With DFT (r2SCAN), we obtain for NiPd3Cu2In2 (20-1) [C2/m] (spin polarization neglected) a surface energy per unit area of 1.5 J m⁻².
Calculations on NdHoB2N4 (01-12) [R32] with DFT (r2SCAN) (remark: 4f levels left out) yield an ionization potential (IP) of 3.2 eV.